{"compound": "fluorite-type CoSi2", "space_group": "Fm-3m", "system": "Sb substituting for Si, 1 in 16", "method": "r2SCAN+rVV10+SOC", "remark": "doubtful: it includes the strain energy of another functional's geometry", "substitution energy [eV]": 1.69}